Ga(010) on KBr(110) (rock salt structure) | r²SCAN+rVV10 | interfacial spacing d: 2.50 angstrom